Calculated properties

Task: estimate the DFT-PBEsol result for the (110) surface of Ru4CuAl5 (P4/mmm) (8.5 Å film).
Answer: surface energy 2.3 J/m²

Q: What does DFT-PBEsol give for the (100) surface of Ba2CaS3 (Immm) (4.3 Å film)?
A: The surface energy is 0.6 J/m².

Q: What does DFT (r2SCAN) give for the (110) surface of NbMoPt4 (Pmmm) (4.5 Å film)?
A: The surface energy is 1.9 J/m².

Q: What does r2SCAN+rVV10 give for the (111) surface of nickel nitride Ni₈N (Fm3̄m) (12.3 Å slab)?
A: The surface energy is 2.4 J/m².

Q: What does DFT-PBEsol give for the (100) surface of magnesium lead sulfide MgPbS₂ (C2/m) (14.0 Å slab)?
A: The surface energy is 0.2 J/m².

Task: estimate the hybrid DFT (HSE06) result for the (112̄0) CF₂N₂Sr₂ surface (P3̄m1) (10.0 Å slab).
Answer: surface energy 0.6 J/m²

Q: What does DFT (r2SCAN) give for the (112̄0) IrO₆PoRb surface (P312) (5.5 Å slab)?
A: The surface energy is 0.3 J/m².

Task: estimate the MACE-MPA-0 (machine-learned potential) result for the (110) surface of Ir-Rh-Zn-Sn compound IrRhZnSn (F4̄3m) (11.0 Å slab).
Answer: surface energy 1.1 J/m²

Q: What does HSE12s give for the (10-10) surface of SrLa2 (P-3m1) (13.1 Å film) (remark: doubtful: it includes the strain energy of another functional's geometry)?
A: The surface energy is 0.7 J/m².

Task: estimate the hybrid DFT (HSE06) result for the (010) BeGeN₂ surface (Pna2₁) (5.9 Å slab).
Answer: surface energy 2.1 J/m²

Task: estimate the HSE12s result for the (11-20) surface of Hf2Ni3CuAl2 (P3m1) (8.2 Å film) (remark: doubtful: it includes the strain energy of another functional's geometry).
Answer: surface energy 2.2 J/m²

Task: estimate the SevenNet-0 (machine-learned potential) result for the (101̄0) Ag₂S₆SeV₃ surface (P6̄2m) (9.4 Å slab).
Answer: surface energy 0.7 J/m²